When cubic TiC is calculated with rev-vdW-DF2, the highest phonon wavenumber, LO-TO splitting not included is 732 cm^-1, the phonon zero-point energy is 0.083 eV/atom and the vibrational entropy S_vib(298 K), per mol f.u. is 24.8 J/(mol K).

We ran rev-vdW-DF2 on the Zr-Zn compound Zr2Zn in I4/mmm (remark: has imaginary modes) and found that its highest phonon wavenumber, LO-TO splitting not included is 208 cm^-1, its phonon zero-point energy is 0.024 eV/atom and its vibrational entropy S_vib(298 K), per mol f.u. is 119.8 J/(mol K).

We ran rev-vdW-DF2 on Nb3Cl7 (niobium chloride) in Cmce and found that its highest phonon wavenumber, LO-TO splitting not included is 377 cm^-1, its phonon zero-point energy is 0.038 eV/atom and its vibrational entropy S_vib(298 K), per mol f.u. is 293.0 J/(mol K).

When HfBr3 in P63/mcm is calculated with rev-vdW-DF2 (remark: has imaginary modes; open d shells are described poorly without a U), the highest phonon wavenumber, LO-TO splitting not included is 220 cm^-1, the phonon zero-point energy is 0.021 eV/atom and the vibrational entropy S_vib(298 K), per mol f.u. is 179.5 J/(mol K).

We ran rev-vdW-DF2 on CrB-type ScSi and found that its highest phonon wavenumber, LO-TO splitting not included is 391 cm^-1, its phonon zero-point energy is 0.047 eV/atom and its vibrational entropy S_vib(298 K), per mol f.u. is 46.2 J/(mol K).

When VP2 (vanadium phosphide) in C2/m is calculated with rev-vdW-DF2, the highest phonon wavenumber, LO-TO splitting not included is 462 cm^-1, the phonon zero-point energy is 0.056 eV/atom and the vibrational entropy S_vib(298 K), per mol f.u. is 56.7 J/(mol K).

We ran rev-vdW-DF2 on cubic V3Si and found that its highest phonon wavenumber, LO-TO splitting not included is 346 cm^-1, its phonon zero-point energy is 0.041 eV/atom and its vibrational entropy S_vib(298 K), per mol f.u. is 104.9 J/(mol K).

We ran rev-vdW-DF2 on rhombohedral Al4C3 in R-3m and found that its highest phonon wavenumber, LO-TO splitting not included is 847 cm^-1, its phonon zero-point energy is 0.085 eV/atom and its vibrational entropy S_vib(298 K), per mol f.u. is 91.9 J/(mol K).

We ran rev-vdW-DF2 on CoP2 (cobalt phosphide) in P21/c and found that its highest phonon wavenumber, LO-TO splitting not included is 481 cm^-1, its phonon zero-point energy is 0.059 eV/atom and its vibrational entropy S_vib(298 K), per mol f.u. is 54.6 J/(mol K).

We ran rev-vdW-DF2 on Nb3P (niobium phosphide) in P42/n and found that its highest phonon wavenumber, LO-TO splitting not included is 386 cm^-1, its phonon zero-point energy is 0.039 eV/atom and its vibrational entropy S_vib(298 K), per mol f.u. is 112.6 J/(mol K).

We ran rev-vdW-DF2 on Ru4Si3 in Pnma and found that its highest phonon wavenumber, LO-TO splitting not included is 408 cm^-1, its phonon zero-point energy is 0.043 eV/atom and its vibrational entropy S_vib(298 K), per mol f.u. is 182.4 J/(mol K).

We ran rev-vdW-DF2 on Th3P4-type Hf3N4 and found that its highest phonon wavenumber, LO-TO splitting not included is 706 cm^-1, its phonon zero-point energy is 0.066 eV/atom and its vibrational entropy S_vib(298 K), per mol f.u. is 140.8 J/(mol K).

We ran rev-vdW-DF2 on Pt3Si in C2/m and found that its highest phonon wavenumber, LO-TO splitting not included is 395 cm^-1, its phonon zero-point energy is 0.029 eV/atom and its vibrational entropy S_vib(298 K), per mol f.u. is 148.1 J/(mol K).

We ran rev-vdW-DF2 on PdP2 in C2/c and found that its highest phonon wavenumber, LO-TO splitting not included is 461 cm^-1, its phonon zero-point energy is 0.051 eV/atom and its vibrational entropy S_vib(298 K), per mol f.u. is 70.8 J/(mol K).

When ZrBr (zirconium bromide) in R-3m is calculated with rev-vdW-DF2 (remark: its phonons are doubtful), the highest phonon wavenumber, LO-TO splitting not included is 246 cm^-1, the phonon zero-point energy is 0.027 eV/atom and the vibrational entropy S_vib(298 K), per mol f.u. is 72.4 J/(mol K).

We ran rev-vdW-DF2 on corundum V2O3 in R-3c (remark: open d shells are described poorly without a U) and found that its highest phonon wavenumber, LO-TO splitting not included is 611 cm^-1, its phonon zero-point energy is 0.071 eV/atom and its vibrational entropy S_vib(298 K), per mol f.u. is 77.2 J/(mol K).